Computed values

Calculations on Tl2BaCdBr2F4 (P4/nmm) with r2SCAN+rVV10 yield a mass per unit volume of 6.75 g cm⁻³, an energy above the lowest-energy combination of other phases of 79 meV per atom and a crystal binding energy relative to isolated atoms of 3.78 eV per atom.

Calculations on CsZn4As3 (P4/mmm) with r2SCAN+rVV10 yield a mass per unit volume of 5.65 g cm⁻³, an energy above the lowest-energy combination of other phases of -41 meV per atom and a crystal binding energy relative to isolated atoms of 2.49 eV per atom.

Calculations on hexagonal Mg3SiTe (No. 186) with r2SCAN+rVV10 yield a mass per unit volume of 2.95 g cm⁻³, an energy above the lowest-energy combination of other phases of 37 meV per atom and a crystal binding energy relative to isolated atoms of 3.05 eV per atom.

Calculations on monoclinic LiRbO2 (No. 14) with r²SCAN yield a mass per unit volume of 3.52 g cm⁻³, an energy above the lowest-energy combination of other phases of 50 meV per atom and a crystal binding energy relative to isolated atoms of 3.33 eV per atom.

With r²SCAN, we obtain for HfTi3GeSi7 (P-1) a mass per unit volume of 5.56 g cm⁻³, an energy above the lowest-energy combination of other phases of 71 meV per atom, a crystal binding energy relative to isolated atoms of 5.23 eV per atom and an electronic density of states at the Fermi level N(E_F) of 0.35 per eV per atom.

With r²SCAN, we obtain for tetragonal WLi2O4 (No. 82) a mass per unit volume of 4.65 g cm⁻³, an energy above the lowest-energy combination of other phases of 57 meV per atom and a crystal binding energy relative to isolated atoms of 5.58 eV per atom.

With r²SCAN, we obtain for triclinic Hf15IO32 (No. 1) a mass per unit volume of 9.82 g cm⁻³ and a crystal binding energy relative to isolated atoms of 7.45 eV per atom.

Calculations on Bi2O3 (P-421c) with r²SCAN yield a mass per unit volume of 8.91 g cm⁻³, an energy above the lowest-energy combination of other phases of 8 meV per atom and a crystal binding energy relative to isolated atoms of 3.89 eV per atom. Experiment gives Bi2O3 (P-421c) a density of 9.14 g/cm³ (β, tetragonal). Experiment gives Bi2O3 (P21/c) a cohesive energy of 3.61 eV per atom (heats of formation).

Calculations on tetragonal LaBaSb (No. 129) with r2SCAN+rVV10 yield a mass per unit volume of 5.75 g cm⁻³, a crystal binding energy relative to isolated atoms of 4.14 eV per atom and an electronic density of states at the Fermi level N(E_F) of 0.667 per eV per atom.

Calculations on monoclinic Ba8V15TcO64Se8 (No. 6) with r²SCAN yield a mass per unit volume of 4.40 g cm⁻³, an energy above the lowest-energy combination of other phases of 5 meV per atom and a crystal binding energy relative to isolated atoms of 5.36 eV per atom.

Calculations on chalcopyrite SnBeAs2 with r²SCAN yield a mass per unit volume of 5.18 g cm⁻³, an energy above the lowest-energy combination of other phases of -73 meV per atom and a crystal binding energy relative to isolated atoms of 3.45 eV per atom.

With r²SCAN, we obtain for LaN2 (C2/c) a mass per unit volume of 6.31 g cm⁻³, an energy above the lowest-energy combination of other phases of -21 meV per atom, a crystal binding energy relative to isolated atoms of 5.55 eV per atom and an electronic density of states at the Fermi level N(E_F) of 0.50 per eV per atom.

Calculations on rhombohedral Sn2YbP2 (No. 166) with r2SCAN+rVV10 yield a mass per unit volume of 6.65 g cm⁻³, a crystal binding energy relative to isolated atoms of 3.89 eV per atom and an electronic density of states at the Fermi level N(E_F) of 0.149 per eV per atom.

With r2SCAN+rVV10, we obtain for GeI2 (Fddd) a mass per unit volume of 5.07 g cm⁻³, an energy above the lowest-energy combination of other phases of 19 meV per atom and a crystal binding energy relative to isolated atoms of 2.61 eV per atom. When GeI2 (P-3m1) is measured, the cohesive energy is 2.31 eV per atom (heats of formation).

With r²SCAN, we obtain for orthorhombic MoWSe4 (No. 36) a mass per unit volume of 6.88 g cm⁻³, an energy above the lowest-energy combination of other phases of 8 meV per atom and a crystal binding energy relative to isolated atoms of 4.63 eV per atom.

With r²SCAN, we obtain for monoclinic Mg3CaSi4O12 (No. 13) a mass per unit volume of 3.19 g cm⁻³, an energy above the lowest-energy combination of other phases of 15 meV per atom and a crystal binding energy relative to isolated atoms of 6.12 eV per atom.